{"compound": "MnF2", "space_group": "Pnma", "method": "r2SCAN+U", "formation energy [eV/atom]": -2.9, "experiment": "MnF2 (P42/mnm): formation enthalpy = -795.5 kJ/mol (298 K)"}
{"compound": "YAgTe2", "space_group": "P3m1, No. 156", "method": "HSE06", "calculated least direct gap [eV]": 2.49, "density [g/cm³]": 5.87, "energy above competing phases [meV/atom]": 11, "experiment": "density = 6.6 g/cm³ (trigonal, CuScS2 type, X-ray)"}